Within PET-OMAD-S (machine-learned potential), the (11-20) surface of Ga2PAs in P3m1 (5.9 Å film) is found to have a surface energy of 0.70 J/m². Within PBE, the (110) surface plane of chalcopyrite AGS (film 6.1 angstroms in thickness) is found to have a surface energy of 0.36 J/m². Within r²SCAN+D3(BJ)-ATM, the (010) surface plane of NbTaSc$_2$O$_8$ in Cmmm (film 10.4 angstroms in thickness) is found to have a surface energy of 0.79 J/m². The (11-20) surface of Hg in P6/mmm (11.2 Å film) was studied in PBEsol (remark: doubtful: it includes the strain energy of another functional's geometry), where its surface energy equals 0.40 J/m². The (11$\bar{2}$0) surface plane of NiFe in P$\bar{6}$m2 (film 5.0 angstroms in thickness) was studied in EAM (force field), where its surface energy equals 1.87 J/m². Within MACE-MPA-0 (machine-learned potential), the (100) surface plane of Ni$_2$YGe$_2$ in I4/mmm (film 8.1 angstroms in thickness) is found to have a surface energy of 1.36 J/m². The (010) surface of Hf2Ta3C5 in Immm (4.5 Å film) was studied in PET-OMat-S (machine-learned potential), where its surface energy equals 1.58 J/m². Within r2SCAN, the (100) surface plane of T′-phase lanthanum cuprate (film 5.9 angstroms in thickness) (remark: doubtful: it includes the strain energy of another functional's geometry) is found to have a surface energy of 1.14 J/m². The (11$\bar{2}$0) surface plane of Cd$_2$CaAs$_2$ in P$\bar{3}$m1 (film 8.9 angstroms in thickness) was studied in BLYP (remark: doubtful: it includes the strain energy of another functional's geometry), where its surface energy equals 0.42 J/m². As measured, the (110) surface of GaP (F-43m) has a surface energy of 0.94 J/m² ((110) face, fracture energy, fracture experiments). Within r2SCAN, the (110) surface plane of 3C-gallium(III) phosphide (film 17.5 angstroms in thickness) is found to have a surface energy of 0.92 J/m². The (0001) surface plane of TaSi in P6$_3$/mmc (film 14.8 angstroms in thickness) was studied in PBEsol (remark: doubtful: it includes the strain energy of another functional's geometry), where its surface energy equals 1.41 J/m². The (110) surface plane of L10 NiPd (film 11.3 angstroms in thickness) was studied in PBE (remark: doubtful: it includes the strain energy of another functional's geometry), where its surface energy equals 1.68 J/m².